First-principles data

formula	space group	functional	remark	result
Ni9O8F2	C2/m	r²SCAN+U	-	maximum local moment m_max 1.70 μB; magnetic energy difference ΔE = E_other − EFM (lowest-energy other order) -90.8 meV per magnetic atom
Ac2NiO4	P4/nmm	r²SCAN+U+rVV10	-	maximum local moment m_max 1.59 μB; saturation magnetization 0.00 T; magnetic energy difference ΔE = E_other − EFM (lowest-energy other order) -69 meV per magnetic atom
Rb3(SeO4)2	C2/m	r²SCAN	the magnetic order is undecided	maximum local moment m_max 0.16 μB; saturation magnetization 0.05 T; magnetic energy difference ΔE = E_other − EFM (lowest-energy other order) 0.0 meV per magnetic atom
LaU2Sb3S3	P4/nmm	r²SCAN	-	maximum local moment m_max 2.55 μB; saturation magnetization 0.29 T; spin polarization ratio at the Fermi energy (absolute value) 69 %; magnetic energy difference ΔE = E_other − EFM (lowest-energy other order) 4 meV per magnetic atom
LiGdPdGe	F-43m	GGA-PBE	-	maximum local moment m_max 6.98 μB; saturation magnetization 0.00 T; magnetic energy difference ΔE = E_other − EFM (lowest-energy other order) -5 meV per magnetic atom
PrCo6B3	R32	GGA-PBE	4f moments left out	maximum local moment m_max 0.45 μB; saturation magnetization 0.13 T; spin polarization ratio at the Fermi energy (absolute value) 28 %; magnetic energy difference ΔE = E_other − EFM (lowest-energy other order) 0.0 meV per magnetic atom
lithium hexafluoromanganate(IV)	P42/mnm	r²SCAN+U	the magnetic order is undecided	maximum local moment m_max 2.50 μB; saturation magnetization 0.38 T; magnetic energy difference ΔE = E_other − EFM (lowest-energy other order) 0.0 meV per magnetic atom
BaAcMnFeO6	F-43m	r²SCAN	-	maximum local moment m_max 3.79 μB; saturation magnetization 0.76 T; magnetic energy difference ΔE = E_other − EFM (lowest-energy other order) 10 meV per magnetic atom